First-principles data

Calculations on the reaction Pt(acac)2(g) + 5 H2(g) → Pt(s) + 4 CO(g) + 6 CH4(g) (acac: acetylacetonate) with ωB97M(2) with measured sublimation enthalpies (remark: the same calculation in ωB97M-V missed its lab check) yield an enthalpy of reaction at 298 K of -2.96 eV.
Calculations on the reaction Rh(MeCp)(chd)(g) + 33/2 O3(g) → Rh(s) + C6H6(g) + 6 CO2(g) + 33/2 O2(g) + 9/2 H2O(g) (chd: 1,3-cyclohexadiene) with ωB97M(2) with measured sublimation enthalpies (remark: the same calculation in ωB97M-V missed its lab check) yield an enthalpy of reaction at 298 K of -66.63 eV.
Calculations on the overall reaction WF₆(g) + 3 HCOOH(g) → W(s) + 3 CO₂(g) + 6 HF(g) with ωB97M-V with measured sublimation enthalpies (remark: this method missed its lab check) yield an enthalpy of reaction at 298 K of 1.56 eV.
Calculations on the reaction 3 MoO2Br2(g) + 4 NH3(g) → Mo(s) + 2 MoOBr3(g) + 2 H2(g) + 2 N2(g) + 4 H2O(g) with ωB97M(2) with measured sublimation enthalpies (remark: the same calculation in ωB97M-V missed its lab check) yield an enthalpy of reaction at 298 K of 1.88 eV.